According to DFT-HSE06, Zn3Se2Te [I-4m2] (uniaxially strained by +3% along [100], zero transverse strain) has an onset of strong absorption (10 per μm) of 3.410 eV, a reflectance at 589 nm of 21.62 %, a refractive index at 589 nm of 2.737, an extinction coefficient at 589 nm of 0.046, a refractive index at 193 nm of 2.332 and an extinction coefficient at 193 nm of 2.479.
When unstrained SeO2 (P42/mbc) is measured, the refractive index is 1.76 (at 589 nm). According to r2SCAN+D4, SeO2 (selenium(IV) oxide) [Pmc2_1] (under biaxial strain of +1.5% in the (100) plane) has an onset of strong absorption (10 per μm) of 4.603 eV, a reflectance at 589 nm of 11.91 %, a refractive index at 589 nm of 2.054, an extinction coefficient at 589 nm of 0.000, a refractive index at 193 nm of 2.131 and an extinction coefficient at 193 nm of 1.236.
At the DFT-r2SCAN level, Hf3S2SeTe3 [R3] (remark: doubtful) shows an onset of strong absorption (10 per μm) of 1.314 eV.
According to TPSS, HfO3 [Cmcm] has an onset of strong absorption (10 per μm) of 5.981 eV, a reflectance at 589 nm of 12.28 %, a refractive index at 589 nm of 2.079, an extinction coefficient at 589 nm of 0.000, a refractive index at 193 nm of 2.767 and an extinction coefficient at 193 nm of 0.303.